Relaxed structures from a DFT study of HCHO adsorbed on Ru(0001) precovered with 1.9 chd per nm²

They can include metastable forms and reference structures, such as a clean host or a free molecule. Learned potentials proposed many of the starting structures, and made any amorphous part.

A slab (C19H26ORu100), relaxed in rev-vdW-DF2 with the first 50 atoms held:
146
Lattice="13.5531 0 0 -6.7765 11.7373 0 0 0 22.5" pbc="T T F"
Ru 0 1.565 6
Ru 2.711 1.565 6
Ru 5.421 1.565 6
Ru 8.132 1.565 6
Ru 10.842 1.565 6
Ru -1.355 3.912 6
Ru 1.355 3.912 6
Ru 4.066 3.912 6
Ru 6.777 3.912 6
Ru 9.487 3.912 6
Ru -2.711 6.26 6
Ru 0 6.26 6
Ru 2.711 6.26 6
Ru 5.421 6.26 6
Ru 8.132 6.26 6
Ru -4.066 8.607 6
Ru -1.355 8.607 6
Ru 1.355 8.607 6
Ru 4.066 8.607 6
Ru 6.776 8.607 6
Ru -5.421 10.955 6
Ru -2.711 10.955 6
Ru 0 10.955 6
Ru 2.711 10.955 6
Ru 5.421 10.955 6
Ru 1.355 0.782 8.138
Ru 4.066 0.782 8.138
Ru 6.777 0.782 8.138
Ru 9.487 0.782 8.138
Ru 12.198 0.782 8.138
Ru 0 3.13 8.138
Ru 2.711 3.13 8.138
Ru 5.421 3.13 8.138
Ru 8.132 3.13 8.138
Ru 10.843 3.13 8.138
Ru -1.355 5.477 8.138
Ru 1.355 5.477 8.138
Ru 4.066 5.477 8.138
Ru 6.777 5.477 8.138
Ru 9.487 5.477 8.138
Ru -2.711 7.825 8.138
Ru 0 7.825 8.138
Ru 2.711 7.825 8.138
Ru 5.421 7.825 8.138
Ru 8.132 7.825 8.138
Ru -4.066 10.172 8.138
Ru -1.355 10.172 8.138
Ru 1.355 10.172 8.138
Ru 4.066 10.172 8.138
Ru 6.777 10.172 8.138
Ru -4.064 8.608 10.249
Ru -0.012 1.562 10.278
Ru 2.714 1.56 10.276
Ru 5.42 1.557 10.263
Ru 8.131 1.567 10.278
Ru 10.845 1.561 10.264
Ru -1.357 3.916 10.256
Ru 1.35 3.913 10.274
Ru 4.073 3.902 10.257
Ru 6.776 3.918 10.259
Ru 9.493 3.923 10.291
Ru -2.727 6.248 10.291
Ru -0.003 6.251 10.281
Ru 2.7 6.261 10.261
Ru 5.416 6.252 10.281
Ru 8.125 6.272 10.271
Ru -1.349 8.606 10.296
Ru 1.355 8.606 10.257
Ru 4.059 8.61 10.271
Ru 6.793 8.607 10.299
Ru -5.414 10.95 10.268
Ru -2.715 10.954 10.269
Ru -0.003 10.957 10.273
Ru 2.707 10.952 10.258
Ru 5.417 10.963 10.264
Ru 1.376 0.798 12.322
Ru 9.495 0.787 12.313
Ru -0.032 3.106 12.331
Ru 2.666 3.113 12.31
Ru 8.172 3.086 12.311
Ru 10.86 3.09 12.334
Ru -1.364 5.444 12.325
Ru 6.771 5.451 12.346
Ru -2.693 7.834 12.331
Ru 0.005 7.827 12.335
Ru 5.42 7.838 12.307
Ru 1.367 10.148 12.31
Ru -4.076 10.192 12.322
Ru -1.342 10.172 12.335
Ru 4.031 0.807 12.376
Ru 6.811 0.756 12.394
Ru 12.231 0.803 12.42
Ru 5.406 3.099 12.367
Ru 9.472 5.429 12.448
Ru 1.322 5.478 12.402
Ru 4.057 5.497 12.352
Ru 2.767 7.832 12.361
Ru 4.033 10.182 12.372
Ru 6.779 10.213 12.363
Ru 8.138 7.866 12.475
C 5.651 11.207 14.137
H -2.43 7.939 14.222
H 6.556 10.411 14.204
C 8.155 5.787 14.348
O 4.451 10.609 14.323
C 5.267 2.443 14.442
C 3.69 5.957 14.439
C 3.407 7.422 14.413
H 0.342 7.688 14.398
H -1.243 10.426 14.366
C 4.168 1.43 14.467
C 6.603 1.875 14.476
C 2.516 5.114 14.49
H 7.32 5.065 14.497
C 7.827 7.204 14.519
C 6.843 0.464 14.57
C 9.498 5.325 14.62
C 1.188 5.653 14.585
H 4.312 8.019 14.642
C -4.671 8.168 14.58
H 3.203 1.891 14.738
H 7.448 2.548 14.694
H 2.652 4.05 14.726
H 7.865 0.186 14.855
H 12.715 0.186 14.933
H 9.597 4.274 14.914
H 0.426 4.93 14.897
H 6.829 7.46 14.89
H -4.952 9.163 14.937
H 5.131 3.379 15.008
H 4.573 5.596 14.987
C -3.272 7.728 14.974
C 0.979 7.066 15.104
C -1.019 11.277 15.088
H 2.118 8.913 15.343
C 4.453 0.262 15.415
H -2.12 5.93 15.358
C -3.169 6.265 15.41
C 2.282 7.824 15.375
H -3.167 11.289 15.418
H -2.919 8.39 15.787
H 0.358 7.029 16.02
H -0.641 10.729 15.972
H 4.535 0.673 16.444
H 2.617 7.577 16.405
H -3.471 6.2 16.476

A slab (C19H26ORu100), relaxed in rev-vdW-DF2 with the first 50 atoms held:
146
Lattice="13.5531 0 0 -6.7765 11.7373 0 0 0 22.5" pbc="T T F"
Ru 0 1.565 6
Ru 2.711 1.565 6
Ru 5.421 1.565 6
Ru 8.132 1.565 6
Ru 10.842 1.565 6
Ru -1.355 3.912 6
Ru 1.355 3.912 6
Ru 4.066 3.912 6
Ru 6.777 3.912 6
Ru 9.487 3.912 6
Ru -2.711 6.26 6
Ru 0 6.26 6
Ru 2.711 6.26 6
Ru 5.421 6.26 6
Ru 8.132 6.26 6
Ru -4.066 8.607 6
Ru -1.355 8.607 6
Ru 1.355 8.607 6
Ru 4.066 8.607 6
Ru 6.776 8.607 6
Ru -5.421 10.955 6
Ru -2.711 10.955 6
Ru 0 10.955 6
Ru 2.711 10.955 6
Ru 5.421 10.955 6
Ru 1.355 0.782 8.138
Ru 4.066 0.782 8.138
Ru 6.777 0.782 8.138
Ru 9.487 0.782 8.138
Ru 12.198 0.782 8.138
Ru 0 3.13 8.138
Ru 2.711 3.13 8.138
Ru 5.421 3.13 8.138
Ru 8.132 3.13 8.138
Ru 10.843 3.13 8.138
Ru -1.355 5.477 8.138
Ru 1.355 5.477 8.138
Ru 4.066 5.477 8.138
Ru 6.777 5.477 8.138
Ru 9.487 5.477 8.138
Ru -2.711 7.825 8.138
Ru 0 7.825 8.138
Ru 2.711 7.825 8.138
Ru 5.421 7.825 8.138
Ru 8.132 7.825 8.138
Ru -4.066 10.172 8.138
Ru -1.355 10.172 8.138
Ru 1.355 10.172 8.138
Ru 4.066 10.172 8.138
Ru 6.777 10.172 8.138
Ru -1.348 8.613 10.247
Ru 0.004 1.576 10.288
Ru 2.709 1.571 10.267
Ru 5.423 1.58 10.288
Ru 8.119 1.573 10.268
Ru 10.843 1.568 10.281
Ru -1.362 3.925 10.258
Ru 1.341 3.905 10.287
Ru 4.058 3.91 10.258
Ru 6.777 3.901 10.261
Ru 9.484 3.917 10.272
Ru 5.438 6.249 10.28
Ru -2.698 6.259 10.272
Ru -0.001 6.268 10.251
Ru 2.711 6.267 10.288
Ru 8.124 6.252 10.286
Ru -4.062 8.612 10.262
Ru 1.362 8.616 10.263
Ru 4.059 8.599 10.252
Ru 6.771 8.614 10.259
Ru -5.411 10.947 10.263
Ru 2.709 10.946 10.283
Ru 5.415 10.94 10.289
Ru -2.714 10.957 10.263
Ru 0.006 10.962 10.279
Ru 4.075 0.778 12.321
Ru 6.728 0.762 12.317
Ru 9.491 0.812 12.322
Ru 12.174 0.769 12.294
Ru 2.701 3.094 12.32
Ru 8.177 3.149 12.346
Ru 10.831 3.119 12.34
Ru 1.36 5.503 12.319
Ru 4.059 5.487 12.318
Ru 9.515 5.543 12.306
Ru -0.021 7.846 12.307
Ru 2.724 7.839 12.335
Ru 5.472 7.835 12.307
Ru 8.149 7.816 12.317
Ru -2.713 7.859 12.323
Ru -1.385 10.166 12.324
Ru 1.342 0.751 12.362
Ru -0.014 3.1 12.442
Ru 6.82 5.491 12.443
Ru -4.019 10.149 12.413
Ru 4.081 10.151 12.44
Ru 6.8 10.191 12.366
Ru 5.369 3.109 12.489
Ru -1.353 5.538 12.48
Ru 1.329 10.232 12.474
O -6.003 11.291 14.059
H 9.39 1.088 14.233
H 1.566 5.595 14.237
H 3.898 5.632 14.249
C -1.375 3.461 14.337
C 7.205 4.141 14.329
C -4.798 10.602 14.349
C 3.06 9.178 14.392
H 11.343 2.738 14.482
C 6.148 3.149 14.519
H 8.254 3.779 14.462
C -1.707 4.874 14.517
C 1.673 9.593 14.538
C -0.035 2.993 14.613
C 4.787 3.58 14.604
C 6.946 5.536 14.612
C -0.657 5.842 14.591
H 3.281 8.103 14.552
C 4.127 10.13 14.606
C 1.352 10.987 14.586
H 0.062 1.937 14.892
H 6.434 2.154 14.872
H -2.712 5.125 14.87
H 7.818 6.137 14.895
H 0.939 8.846 14.855
H -5.004 9.672 14.908
H 5.097 9.703 14.889
H 0.34 11.227 14.928
H -4.099 11.255 14.904
C 9.197 0.25 14.99
H 4.074 2.835 14.97
C 4.483 5.013 15.011
C 0.737 5.395 14.999
H -0.948 6.833 14.95
H 11.341 0.376 15.338
H 1.873 3.59 15.417
C 0.825 3.929 15.434
C 5.709 5.824 15.435
H 5.477 6.903 15.407
C 3.756 11.365 15.401
H 8.802 0.868 15.819
H 3.747 4.995 15.837
H 1.09 6.053 15.816
H 0.488 3.863 16.489
H 5.938 5.577 16.492
H 3.687 11.069 16.469

A slab (C19H26ORu100), relaxed in rev-vdW-DF2 with the first 50 atoms held:
146
Lattice="13.5531 0 0 -6.7765 11.7373 0 0 0 22.5" pbc="T T F"
Ru 0 1.565 6
Ru 2.711 1.565 6
Ru 5.421 1.565 6
Ru 8.132 1.565 6
Ru 10.842 1.565 6
Ru -1.355 3.912 6
Ru 1.355 3.912 6
Ru 4.066 3.912 6
Ru 6.777 3.912 6
Ru 9.487 3.912 6
Ru -2.711 6.26 6
Ru 0 6.26 6
Ru 2.711 6.26 6
Ru 5.421 6.26 6
Ru 8.132 6.26 6
Ru -4.066 8.607 6
Ru -1.355 8.607 6
Ru 1.355 8.607 6
Ru 4.066 8.607 6
Ru 6.776 8.607 6
Ru -5.421 10.955 6
Ru -2.711 10.955 6
Ru 0 10.955 6
Ru 2.711 10.955 6
Ru 5.421 10.955 6
Ru 1.355 0.782 8.138
Ru 4.066 0.782 8.138
Ru 6.777 0.782 8.138
Ru 9.487 0.782 8.138
Ru 12.198 0.782 8.138
Ru 0 3.13 8.138
Ru 2.711 3.13 8.138
Ru 5.421 3.13 8.138
Ru 8.132 3.13 8.138
Ru 10.843 3.13 8.138
Ru -1.355 5.477 8.138
Ru 1.355 5.477 8.138
Ru 4.066 5.477 8.138
Ru 6.777 5.477 8.138
Ru 9.487 5.477 8.138
Ru -2.711 7.825 8.138
Ru 0 7.825 8.138
Ru 2.711 7.825 8.138
Ru 5.421 7.825 8.138
Ru 8.132 7.825 8.138
Ru -4.066 10.172 8.138
Ru -1.355 10.172 8.138
Ru 1.355 10.172 8.138
Ru 4.066 10.172 8.138
Ru 6.777 10.172 8.138
Ru -1.361 8.612 10.249
Ru -0.005 1.565 10.268
Ru 2.71 1.583 10.286
Ru 5.426 1.552 10.277
Ru 8.13 1.58 10.259
Ru 10.854 1.583 10.293
Ru -1.353 3.914 10.263
Ru 1.354 3.916 10.26
Ru 4.062 3.917 10.255
Ru 6.772 3.927 10.276
Ru 9.477 3.918 10.25
Ru -2.711 6.255 10.279
Ru -0.012 6.256 10.293
Ru 2.716 6.254 10.293
Ru 5.41 6.259 10.261
Ru 8.122 6.254 10.29
Ru -4.059 8.606 10.273
Ru 1.361 8.613 10.28
Ru 4.061 8.606 10.274
Ru 6.775 8.602 10.261
Ru 5.433 10.939 10.264
Ru -5.421 10.951 10.267
Ru -2.701 10.959 10.271
Ru -0.003 10.953 10.261
Ru 2.716 10.95 10.277
Ru 12.174 0.721 12.34
Ru 1.395 0.789 12.319
Ru 4.012 0.785 12.322
Ru 9.461 0.821 12.303
Ru 2.691 3.117 12.326
Ru 5.408 3.117 12.322
Ru 8.139 3.129 12.319
Ru 1.347 5.491 12.335
Ru 9.478 5.494 12.324
Ru 0.01 7.841 12.32
Ru 2.707 7.828 12.316
Ru 5.436 7.822 12.331
Ru -2.727 7.858 12.321
Ru 8.191 7.859 12.318
Ru -4.075 10.168 12.331
Ru 6.764 0.768 12.366
Ru -0.001 3.064 12.385
Ru 10.866 3.13 12.384
Ru -1.357 5.513 12.398
Ru 6.812 5.511 12.449
Ru 6.827 10.148 12.396
Ru -1.391 10.204 12.385
Ru 1.388 10.162 12.392
Ru 4.11 10.184 12.355
Ru 4.035 5.47 12.482
O 4.847 11.289 14.065
H 5.349 2.807 14.193
C 6.076 10.638 14.34
C 6.65 0.155 14.44
H 0.979 5.462 14.382
C 5.936 6.447 14.375
H 0.111 8.152 14.366
C -0.579 2.829 14.483
C 11.531 3.208 14.46
C -2.276 4.629 14.489
C 4.526 6.081 14.523
C -1.24 10.898 14.46
C 1.207 11.314 14.458
C 4.148 4.703 14.58
C 6.961 5.455 14.613
C -1.218 5.601 14.573
H 6.201 7.506 14.555
C 1.432 9.904 14.571
H 8.836 0.246 14.667
H 10.255 4.97 14.711
H -2.196 11.384 14.726
H -0.458 1.771 14.756
H 7.934 5.855 14.923
H -1.553 6.596 14.885
H 3.837 6.85 14.887
H 2.45 9.623 14.86
H 5.903 9.719 14.928
H 6.763 11.313 14.882
H 6.535 1.085 15.016
H 10.805 2.562 14.975
C 5.184 3.655 14.951
H 3.143 4.5 14.958
C 0.145 5.189 15.106
C 0.333 8.996 15.092
H 7.315 3.435 15.293
C 0.239 3.702 15.434
C 6.541 4.218 15.377
H -1.818 9.026 15.418
C -0.969 9.729 15.411
H 1.289 3.37 15.454
H 4.763 3.033 15.765
H 0.396 5.801 15.993
H 0.701 8.449 15.981
H -0.885 10.143 16.438
H -0.164 3.551 16.459
H 6.482 4.489 16.452

A slab (C19H26ORu100), relaxed in rev-vdW-DF2 with the first 50 atoms held:
146
Lattice="13.5531 0 0 -6.7765 11.7373 0 0 0 22.5" pbc="T T F"
Ru 0 1.565 6
Ru 2.711 1.565 6
Ru 5.421 1.565 6
Ru 8.132 1.565 6
Ru 10.842 1.565 6
Ru -1.355 3.912 6
Ru 1.355 3.912 6
Ru 4.066 3.912 6
Ru 6.777 3.912 6
Ru 9.487 3.912 6
Ru -2.711 6.26 6
Ru 0 6.26 6
Ru 2.711 6.26 6
Ru 5.421 6.26 6
Ru 8.132 6.26 6
Ru -4.066 8.607 6
Ru -1.355 8.607 6
Ru 1.355 8.607 6
Ru 4.066 8.607 6
Ru 6.776 8.607 6
Ru -5.421 10.955 6
Ru -2.711 10.955 6
Ru 0 10.955 6
Ru 2.711 10.955 6
Ru 5.421 10.955 6
Ru 1.355 0.782 8.138
Ru 4.066 0.782 8.138
Ru 6.777 0.782 8.138
Ru 9.487 0.782 8.138
Ru 12.198 0.782 8.138
Ru 0 3.13 8.138
Ru 2.711 3.13 8.138
Ru 5.421 3.13 8.138
Ru 8.132 3.13 8.138
Ru 10.843 3.13 8.138
Ru -1.355 5.477 8.138
Ru 1.355 5.477 8.138
Ru 4.066 5.477 8.138
Ru 6.777 5.477 8.138
Ru 9.487 5.477 8.138
Ru -2.711 7.825 8.138
Ru 0 7.825 8.138
Ru 2.711 7.825 8.138
Ru 5.421 7.825 8.138
Ru 8.132 7.825 8.138
Ru -4.066 10.172 8.138
Ru -1.355 10.172 8.138
Ru 1.355 10.172 8.138
Ru 4.066 10.172 8.138
Ru 6.777 10.172 8.138
Ru 0.008 1.577 10.25
Ru 8.126 1.565 10.25
Ru -1.366 8.608 10.247
Ru 2.717 1.572 10.26
Ru 5.417 1.557 10.259
Ru 10.842 1.568 10.278
Ru -1.353 3.915 10.268
Ru 1.353 3.917 10.263
Ru 4.069 3.898 10.281
Ru 6.771 3.903 10.287
Ru 9.486 3.904 10.285
Ru -2.713 6.27 10.256
Ru -0.008 6.269 10.289
Ru 2.704 6.267 10.277
Ru 5.427 6.258 10.28
Ru 8.13 6.267 10.286
Ru -4.081 8.6 10.289
Ru 1.36 8.599 10.262
Ru 4.069 8.607 10.273
Ru 6.771 8.614 10.258
Ru 0.02 10.945 10.278
Ru -5.42 10.956 10.252
Ru -2.71 10.96 10.283
Ru 2.705 10.95 10.284
Ru 5.432 10.95 10.271
Ru 1.341 0.8 12.302
Ru 4.082 0.79 12.335
Ru 6.827 0.779 12.311
Ru 9.498 0.793 12.329
Ru 12.187 0.768 12.309
Ru 8.149 3.116 12.335
Ru 6.813 5.427 12.318
Ru 1.347 5.476 12.303
Ru 4.084 5.498 12.323
Ru 9.47 5.466 12.32
Ru -2.71 7.803 12.313
Ru 2.768 7.836 12.349
Ru 5.423 7.803 12.341
Ru -4.061 10.195 12.319
Ru -1.363 10.185 12.314
Ru 4.092 10.226 12.307
Ru -0.038 3.082 12.383
Ru 5.444 3.106 12.437
Ru 10.85 3.117 12.388
Ru -1.361 5.482 12.367
Ru 8.125 7.787 12.443
Ru 1.402 10.179 12.436
Ru 2.672 3.183 12.465
Ru -0.028 7.818 12.453
Ru 6.781 10.227 12.481
C -1.223 3.566 14.146
H 11.175 3.265 14.241
H 4.019 5.776 14.228
H -3.866 10.308 14.242
H -1.542 10.291 14.247
O -1.044 4.905 14.306
C 6.771 8.134 14.336
C 1.748 8.761 14.322
C 4.347 2.13 14.374
H 2.797 8.387 14.446
H 4.541 1.044 14.522
C 2.97 2.575 14.528
H 5.947 7.401 14.487
C 0.681 7.78 14.498
C 6.426 9.545 14.515
C 5.439 3.048 14.611
C 2.682 3.979 14.567
C 8.12 7.687 14.614
C -0.675 8.226 14.571
C 1.506 10.157 14.611
C 7.464 10.525 14.594
H 2.221 1.844 14.849
H 0.939 6.768 14.826
H 6.388 2.585 14.904
H 1.675 4.248 14.905
H 8.224 6.635 14.905
H -1.395 7.475 14.909
H 5.417 9.785 14.864
H 2.385 10.746 14.896
H -0.772 2.948 14.951
C 3.778 4.946 14.982
C -0.962 9.656 15
C -4.69 10.096 15.005
H -6.394 11.512 14.956
C 5.085 4.28 15.418
H 5.912 5.009 15.384
H -3.536 8.304 15.429
C -4.587 8.632 15.439
C 0.272 10.45 15.435
H 0.051 11.531 15.417
H 3.388 5.582 15.8
H -1.697 9.634 15.826
H -4.346 10.758 15.824
H 4.977 3.972 16.479
H -4.93 8.561 16.492
H 0.496 10.189 16.49
